crystal, space group, case, method, remark, result
RhPd15B8, Cm, dilute Rh solute, r2SCAN, -, dopant solution energy -0.62 eV; dopant solution energy at the solubility limit 0.07 eV; impurity relaxation volume Ω_rel -1.1 Å^3; binding energy E_bind between a dopant atom and a vacancy -0.28 eV
ordered In₀.₅Al₀.₅Bi, No. 122, -, PBEsol, -, formation energy 0.08 eV atom⁻¹
GaCd₂CuTe₄, No. 121, -, HSE06, -, computed energy gap 1.32 eV
MoNb₂O₆, No. 162, -, r²SCAN+rVV10, -, largest atomic magnetic moment 1.57 Bohr magnetons; magnetisation μ0M 0.00 T; E(lowest non-FM order) − E(FM) -31 meV per magnetic atom
GaVTiN, No. 186, -, r2SCAN, -, largest atomic magnetic moment 0.84 Bohr magnetons; magnetisation μ0M 0.00 T; magnitude of the spin polarization at the Fermi level 0.00 %; E(lowest non-FM order) − E(FM) -36 meV per magnetic atom
cubic pyrochlore Nb₂Cd₂O₇, -, (111) surface plane, r²SCAN+rVV10, may be polar, specific surface energy 1.95 J/m2
HfGeSe3, R-3, -, G0W0 from r²SCAN (with r²SCAN's spin-orbit coupling added), -, minimum vertical band gap from one-shot GW with spin-orbit coupling 1.57 eV; computed G0W0+SOC direct–fundamental gap difference 0.48 eV
In₃Sr, No. 194, (10-12) surface plane, r²SCAN+rVV10, -, electron work function 3.46 eV
SrMgAg5, I-4m2, -, r2SCAN, -, ρ 7.47 g/cm^3; E_hull (compound itself excluded from the hull) 7 meV atom⁻¹; cohesive energy 2.75 eV atom⁻¹; density of states at the Fermi level 0.34 per eV per atom
beta-Mn-type Al₂W₃C, -, -, r2SCAN, -, ρ 12.74 g/cm^3; E_hull (compound itself excluded from the hull) 112 meV atom⁻¹; cohesive energy 6.49 eV atom⁻¹; density of states at the Fermi level 0.46 per eV per atom
TaZr₁₅O₃₂, No. 1, -, PBE0, -, ρ 6.11 g/cm^3; E_hull (compound itself excluded from the hull) 14 meV atom⁻¹
Fe13Ga3, Pm-3m, -, r2SCAN, -, largest atomic magnetic moment 2.79 Bohr magnetons; magnetisation μ0M 2.01 T; magnitude of the spin polarization at the Fermi level 48 %; E(lowest non-FM order) − E(FM) 111 meV per magnetic atom